DFT results

At the ωB97M-V//r2SCAN+rVV10 level, the reaction Hf(CH3)* + 3 F* → Hf vacancy + HfF3(CH3)(g) at a top Hf atom (originally bonded to 6 F) on HfF4(-111) facet (surface area of 1.78 nm² per cell) (remark: not checked against measurements) shows an energy change on desorption of the etch product of 2.83 eV. At the r2SCAN+rVV10 level, Ba-doped tetragonal (P42/nmc) Hf0.75Zr0.25O2 with Ba on 6.25% of cation sites and compensating vacancies on 3.12% of O sites (stress-free, Hf23Zr7Ba2O62 SQS supercell, one configuration) (remark: the tetragonal cell is distorted, and is tetragonal only on average) shows a Ba effective coordination number of 7.4, a mean bond length of barium atoms of 2.609 Å, a Hf effective coordination number of 6.6, a mean bond length of hafnium atoms of 2.137 Å, a Zr effective coordination number of 6.5 and a mean bond length of zirconium atoms of 2.138 Å. According to ωB97M-V/SMD//B3LYP-D4 with 12 explicit outer waters, the [WOF3(H2O)2]/[WF3(OH)2(H2O)]⁻ redox pair in water (remark: the method's mean absolute error on like measurements is 0.19 V; a species may have a lower form) has a standard reduction potential vs. SHE of -0.84 V. According to r2SCAN+rVV10, the Mo_Al defect in ordered Ga0.5Al0.5Sb (P-4m2, No. 115) (ordered alloy) has a Mo–Sb nearest-neighbour bond length for charge +1 of 2.67 Å, a Mo off-site displacement, q = +1 of 0.06 Å, a Mo–Sb nearest-neighbour bond length for charge -1 of 2.62 Å and a Mo off-site displacement, q = -1 of 0.03 Å. At the r2SCAN level, the (100) facet of IrO2 (P42/mnm, No. 136) (rutile form, slab 18.0 Å thick, relaxed with (1×1) periodicity, cleavage between atomic layers separated by 0.53 Å, top and bottom terminated by O, for the iridium lying 0.92 Å deeper than the outermost atom) (remark: r2SCAN probably overstates the clean faces' magnetism) shows a z − z_bulk (z along the outward surface normal) of 0.01 Å, an in-plane displacement from the bulk position of 0.05 Å, a q_Bader of 1.69 e, a shortest Ir-O interatomic distance of 1.931 Å and an atomic magnetic moment of 0.48 μ_B. According to LAK ΔSCF on r2SCAN geometries, a Zn atom (neighbours O at 1.92, 2.01, 2.14 and 2.25 Å; H at 1.69 Å; nearest metal Zn at 2.80 Å; 1.69 Å from the defect) at an O vacancy holding one H (charge +1; as H on metal; the missing O was bonded to 1 In and 3 Zn; nearest metals Zn at 1.7 Å, Zn at 2.0 Å, Zn at 2.3 Å, In at 2.8 Å and In at 3.1 Å) in amorphous In-Zn oxide (In:Zn = 1:2) (remark: not checked against measurements; a learned potential made the glass; includes a lasting rearrangement of the glass; without the cell's charged background, about 0.2 eV higher per unit of positive charge) has a Zn 2p core-level shift (CLS) from the mean Zn binding energy in the pristine film of 0.11 eV. At the r2SCAN-D4/SMD//B3LYP-D4 level, the aqueous cleavage of the Ge-O bond of Ge(OGeH3)2(OH)-OGeH3 (a cluster model of GeO2) by F⁻ (3 further explicit waters, etchant at 1 mol/L, an alternative to the lowest path found, associative path) (remark: this method missed its lab check) shows an activation free energy at 25 °C (largest rise from the reactants or any earlier minimum) of 62.7 kJ mol⁻¹. At the r2SCAN level, an O atom (bonded to 1 In and 2 Ga; 3.44 Å from the defect) at interstitial H (charge -1; as H on metal; nearest metals Ga at 1.6 Å, Ga at 2.1 Å, In at 3.1 Å, Ga at 3.3 Å and Ga at 3.4 Å) in amorphous In-Ga-Zn oxide (In:Ga:Zn = 1:4:1) (remark: not checked against measurements; a learned potential made the glass; usually not the lowest form at this charge; includes a lasting rearrangement of the glass; without the cell's charged background, about 0.2 eV higher per unit of positive charge; with the core hole its sign may differ) shows an initial-state O 1s core-level shift (CLS) from the mean O binding energy in the defect-free film of 0.07 eV and an initial-state O 1s core-level binding energy shift relative to the same atom in the defect-free structure of 0.07 eV. At the HSE06 level, Ge_Ga-N_i in hexagonal GaN (charge +1, spin 1/2, about C1 symmetry, nucleus: Ga with 4 N at 1.90 to 1.93 Å, 1.9 Å from the atom with the most spin) (remark: the isotropic part lacks core polarization) shows a Fermi contact term for ⁶⁹Ga of 3.83 MHz and a Ga-69 dipolar hyperfine constant A_dip (A∥ = A_iso + 2A_dip) of 8.77 MHz. At the r2SCAN level, an O atom (bonded to 2 In and 2 Zn; 3.70 Å from the defect) at an O vacancy (charge +2; the missing O was bonded to 3 In; nearest metals In at 1.9 Å, In at 2.2 Å, In at 2.5 Å, In at 3.0 Å and In at 3.2 Å) in amorphous oxide of In and Zn in the atomic ratio 2:1 (remark: such values missed their lab check; a learned potential made the glass) shows a ¹⁷O C_Q of -3.01 MHz and an EFG asymmetry parameter η of 0.16. According to PBEsol at r2SCAN's lattice, the B_Mg defect in MgO (Fm-3m, No. 225) (charge +1, C3v symmetry, local vibrational mode: the highest of 3, 2-fold degenerate) (remark: its lab check passed, but had no case like this) has a vibrational frequency in the harmonic approximation of 1130 cm-1. According to LAK on r2SCAN geometries, an O atom (bonded to 2 Ga and 1 Zn; 2.70 Å from the defect) at an O vacancy with one H 3.9 Å away (charge -1; as H on metal; the missing O was bonded to 3 Ga; the metals nearest to the vacant site are Ga at 1.3 Å, Ga at 1.5 Å, Zn at 1.8 Å, Zn at 3.2 Å and Zn at 3.3 Å) in amorphous oxide of Ga and Zn in the atomic ratio 1:1 (remark: such values missed their lab check; a learned potential made the glass; metals trap two of the electrons) has a ¹⁷O C_Q of 2.63 MHz. According to PBEsol, the band of the O-H stretch of hydrogen-bonded OH bonded to Si (2 modes per cell) at the reacting site before the step O-H* + O-MoOCl3* → (O)2MoOCl2* + HCl (earlier: MoOCl4 binds at O-H and loses Cl as HCl) on amorphous SiO2 surface model (OH coverage = 4.1 nm⁻²) (in-plane cell area of 1.5 nm²) (remark: not checked against measurements; one small patch, and a learned potential made the glass) has an integrated IR absorption intensity per cell, polarised along the surface normal of 160 km/mol. At the r2SCAN molecular dynamics level, a recoiling B atom in BN (F-43m) (bonded to 4 N, 184-atom cell at 0 K, kicked along [0.27 -0.77 1], 48° from pointing at a bonded neighbour, on a line that passes 0.6 Å from the B atom 2.5 Å ahead) shows a maximum PKA displacement at a recoil energy of 11.9 eV of 1.30 Å, a maximum PKA displacement at a recoil energy of 14.3 eV of 1.50 Å, a maximum PKA displacement at a recoil energy of 17.2 eV of 1.72 Å, a maximum PKA displacement at a recoil energy of 20.6 eV of 1.95 Å, a maximum PKA displacement at a recoil energy of 24.8 eV of 2.41 Å and a maximum PKA displacement at a recoil energy of 27.1 eV of 2.74 Å. At the harmonic transition-state theory on rev-vdW-DF2 level, H elimination from adsorbed CNH to adsorbed CN on Si-terminated IrSi(011) (lattice axes b < a < c) carrying 15.3 preadsorbed Si/nm² (in-plane cell area 1.57 nm²) (remark: this method missed its lab check on clean surfaces' barriers; the surface itself rearranges; an adsorbed state may be short-lived; the barrier may be far too high, as the path may not begin at the reactant's lowest pose; the layer is metastable) shows a 200 °C forward rate constant, log10(k/s⁻¹) of 4.4, a 300 °C forward rate constant, log10(k/s⁻¹) of 6.1 and a 400 °C forward rate constant, log10(k/s⁻¹) of 7.4. At the RPBE on r2SCAN geometries level, substitutional Si on the Ru site in amorphous Ru46W28N26 (sample mean, one value per site) (remark: not checked against measurements; a learned potential made the glass; only 2 sites gave a value; sites were chosen for an easy hop of the host's atom) shows an Em into a neighbouring V_Ru of 0.57 eV. At the r2SCAN + one-dimensional multiphonon theory with HSE06 coupling level, Ga_Zn-V_Zn in wurtzite ZnO (P63mc, No. 186) (overall spin moment 2 μB when the defect charge is +1, 1 μB when it is 0) (remark: less sure for a partly filled level; one charge would lose its carrier to a band; such values missed their lab check badly, and real capture can be far faster) shows a direct multiphonon hole capture cross-section at room temperature, charge state 0 of 9.6e-18 cm². According to optB88-vdW//rev-vdW-DF2, H elimination from adsorbed H2O to adsorbed OH on Si-terminated PtSi(011) (lattice axes b < a < c) carrying 15.8 preadsorbed Si/nm² (in-plane cell area 1.58 nm²) (remark: the same calculation in rev-vdW-DF2 missed its lab check on clean surfaces' barriers; the surface itself rearranges; the layer rearranges into a lower form than its reference; an adsorbed state may be short-lived; the search may have missed a lower arrangement of the layer) has an Ea of the reverse step, with the products adsorbed apart as the reference of 2.10 eV. At the RPBE on r2SCAN geometries level, the Ru_Au defect in AuAl2 (Fm-3m, No. 225) (remark: not checked against measurements) shows a defect formation energy of dissolved Ru, chemical potentials fixed by bulk Ru and bulk Au of 0.03 eV. According to r2SCAN, In_i in amorphous Cu50Zr50 (relaxed from the largest voids, site-averaged) (remark: not checked against measurements; a learned potential made the glass) has a formation energy in the In-rich limit (bulk In reference) of 0.09 eV. According to DD-PBE0 on HSE06 geometries, Ga_Si-O_i in 4H-SiC (4H polytype, charge 0, spin 1/2, on the quasi-cubic site of Si, about Cs symmetry, nucleus: C with 1 O at 1.35 Å and 2 Si at 1.81 Å, with the most spin) has a ¹³C isotropic hyperfine parameter a_iso of 71.3 MHz, a b(¹³C) (where A∥ = a + 2b) of 65.1 MHz and a net unpaired spin inside the atomic Voronoi polyhedron of 0.643 electrons. At the HSE06 level, Hf on La's site next to N on O's site in hexagonal La2O3 (P-3m1) (charge +1, spin 1/2, on the O site with 6 La at a mean 2.73 Å, about C1 symmetry, nucleus: O with 1 Hf at 2.12 Å and 3 La at 2.47 to 2.58 Å, 2.63 Å from the atom with the most spin) (remark: this charge is never the stable one) shows a spin-up minus spin-down p occupation in the atom's PAW sphere of 0.065 electrons. At the optB88-vdW on rev-vdW-DF2 geometries level, an ordered monolayer of the thiol C11H24S (R-SH → RS* + ½ H2, R = undecyl) on bare Ta(110) (5.21 molecules per nm², 2 per cell) (remark: this kind of calculation missed its lab check; such changes were mostly too negative; noisy by about 0.05 eV) shows a change in work function after coating (Δφ) of -2.46 eV. At the HSE06 level, interstitial In atom in the vicinity of the a-Al2O3/a-InGa3Zn2O8 interface (3.8 Å into the amorphous InGa3Zn2O8 from interface 1, bonded to 5 O at charge +3) (remark: one site in one model; the defect moves or rebonds away from this site) shows a M_tot (spin) for charge state +3 of 0.00 μ_B, a d(In–O), shortest bond of the In atom, q = +3 of 2.054 Å and an intrinsic atomic orbital charge, In atom, q = +3 of 1.19 e. At the HSE06 level, the Co_Mg defect in ordered Mg0.5Zn0.5O (Pmc21, No. 26) (ordered alloy) (remark: this method missed its lab check on levels) shows a photoluminescence linewidth at room temperature for recombination of a conduction-band electron with the defect in charge state +1 of 0.68 eV. According to rev-vdW-DF2, Ir(CH3NC(CH3)NCH2)(CO)2 adsorbed on Ir(111) precovered with 23.6 B per nm² (in-plane cell area 1.61 nm²) (remark: the surface itself rearranges; the search may have missed a lower arrangement of the layer) has an Ir–N bond length in the adsorbate of 2.30 Å and a longest C-O bond length in the adsorbate of 1.16 Å. At the PBEsol ΔSCF on HSE06 geometries level, an O atom (bonded to 1 O at 1.44 Å, 1 Hf at 2.06 Å and 1 Y at 2.44 Å; bonded to the added Y; 0.6 Å into the monoclinic HfO2 from the interface) at Y on Hf's site (charge +1; 1.0 Å into the monoclinic HfO2 from the interface) in a stack of interface model of monoclinic HfO2(001) on a-SiO2 (remark: atoms' shifts narrowly missed their lab check; one small model of the interface; a final state kept from drawing electrons into an empty level) shows a ΔEB(O 1s) relative to the average inside defect-free monoclinic HfO2 of 2.54 eV, an O 1s initial-state BE shift relative to the average for atoms inside pristine monoclinic HfO2 of 2.38 eV and a final-state (screening) contribution to the O 1s binding-energy shift with respect to the mean peak position inside the monoclinic HfO2 without the defect of 0.16 eV. At the LAK on r2SCAN geometries level, an O atom (bonded to 1 In, 2 Ga and 1 Zn; 3.80 Å from the defect) at an O vacancy (charge +2; the missing O was bonded to 1 In and 1 Ga; nearest metals In at 2.3 Å, Zn at 2.9 Å, Ga at 3.1 Å, In at 3.2 Å and In at 3.3 Å) in amorphous InGaZnO4 (cooled at 3 K/ps) (remark: such values missed their lab check; a learned potential made the glass; includes a lasting rearrangement of the glass) shows a ¹⁷O C_Q of -1.79 MHz. At the r2SCAN ΔSCF on HSE06 geometries level, an added C atom (bonded to 4 C at 1.66 to 1.73 Å; 2.0 Å into the 4H-SiC from the interface) at C on Si's site (charge 0; 2.0 Å into the 4H-SiC from the interface) in a stack of SiO2 on (1-100) 4H-SiC (remark: atoms' shifts narrowly missed their lab check; one small model of the interface) shows a C 1s core-level shift relative to the mean binding energy inside defect-free 4H-SiC of 3.65 eV. According to r2SCAN+rVV10, the reaction OH(surface) + 1/2 Cl2(g) → Cl(surface) + 1/2 O2(g) + 1/2 H2(g) on tetragonal SrTiO3(001), SrO-ended, hydroxylated and restructured, bearing OH bridged between two Sr as well as lattice OH, with 3.3 OH nm⁻² replaced by Cl (surface area of 1.21 nm² per cell) (remark: not checked against measurements) has a mean reaction energy between zero coverage and this coverage of 0.55 eV. According to optB88-vdW//rev-vdW-DF2, the reaction CH3OH* → CH3* + OH* on Ru(10-15) precovered with 1.2 dmpd per nm² (1.69 nm² cell, dmpd: 2,4-dimethylpentadienyl) (remark: not checked against measurements) has a reaction energy E_rxn, non-interacting separate adsorbates of -1.25 eV. According to HISS, a Ga vacancy with added H near the interface of Si3N4 on the polar faces of Al0.25Ga0.75N (3.2 Å into the Al0.25Ga0.75N from interface 1, the metal face, (0001), of Al0.25Ga0.75N against Si3N4) (remark: one site in one model; a metastable level in HSE06; the defect moves or rebonds away from this site; includes a wider rearrangement of the stack; the same calculation in HSE06 missed its lab check) has an ε(+4/+3) − E_VBM, Al0.25Ga0.75N of 1.24 eV and an ε(+3/+2) − E_VBM, Al0.25Ga0.75N of 1.02 eV.